With HSE, we obtain for LaNiO$_{4}$ in P-1 a HSE06 maximum zone-center phonon frequency without the non-analytical term correction of 966 cm⁻¹, an absolute Raman efficiency of the dominant line above 50 cm⁻¹ at the HSE06 level of 1727.7 10⁻⁹ per cm and steradian, a sum of HSE06 scattering efficiencies of all Raman peaks above 50 cm⁻¹ excluding longitudinal optical phonons of 3846.3 10⁻⁹ per cm and steradian, an area of the dominant Raman line normalised to that of the whole spectrum, from the HSE06 hybrid functional of 45 % and a dominant Raman peak frequency from the HSE06 hybrid functional of 966 cm⁻¹.

Calculations on rock-salt SrPo (temperature: 300, mass of: Po, mass: 127.6) with Boltzmann equation in r2SCAN, with Po's mass set to 127.6 yield a share of κ$_{lat}$ due to interband phonon tunnelling at 300 K (r2SCAN, Boltzmann equation, mass substitution on one element) of 1.00 %, a four-phonon contribution to the total scattering rate of heat-carrying phonons at 300 K with one element's mass modified (BTE, r2SCAN) of 18.0 %, a phonon MFP at 50% κ$_{L}$ accumulation at 300 K from the r2SCAN BTE with the atomic mass of one element modified of 28.5 nm, a r2SCAN phonon thermal conductivity in the a direction at 300 K from Boltzmann transport theory with one element's mass artificially altered of 8.26 W m⁻¹ K⁻¹, a b-direction κ$_{ph}$ at 300 K from the Peierls–Boltzmann equation at the r²SCAN level, with one element assigned a different atomic mass of 8.26 W m⁻¹ K⁻¹ and a lattice thermal conductivity along the c axis at 300 K (BTE, r2SCAN, one element's mass modified) of 8.26 W m⁻¹ K⁻¹.